rev-vdW-DF2 gives free-standing 2H-WSe₂ monolayer with an adsorbed Bi atom (remark: not checked against measurements) a formation energy when neutral (from solid Bi) of 2.45 eV. r2SCAN+rVV10 predicts that Mo-site Cr paired with a neighbouring S vacancy in free-standing ML 2H-MoS₂ (remark: a lower bound, as the guest's own compounds aren't counted; not checked against measurements) has a formation energy when neutral (Mo-rich, with Cr from bcc Cr) of 2.42 eV and a formation energy when neutral (S-rich, with Cr from bcc Cr) of 1.04 eV. rev-vdW-DF2 gives Hf on W's site in free-standing monolayer 2H-WS2 (remark: a lower bound, as the guest's own compounds aren't counted; not checked against measurements) a formation energy when neutral (W-rich, with Hf from hcp Hf) of -0.35 eV and a formation energy when neutral (S-rich, with Hf from hcp Hf) of -2.84 eV.